DFT results

| Formula | Case | Method | new Cl–Hf bond length in the product [angstrom] | new Nb–O bond length in the product [angstrom] |
|---|---|---|---|---|
| bare m-HfO2(-111) surface | ligand transfer O* + NbCl5 → O-NbCl4* + Cl*, which hands Cl to a top Hf atom (originally bonded to 6 O), periodic surface cell, 1.31 nm² in area | r2SCAN+rVV10 | 2.41 | 1.82 |